DFT results

tetragonal ordered HfSn0.5Si0.5O4 in I-4m2, #119, neutral Hf on the Sn site (HfSn), 48-atom cell, chemical potentials of the pure elements; revTPSS (remark: doubtful: it includes the strain energy of another functional's geometry); formation energy E_f -4.93 eV
hexagonal Se2Ta in P63/mmc, #194, 2D sheet, 2 ML; WC (remark: doubtful: it includes the strain energy of another functional's geometry); cleavage energy 0.06 J/m2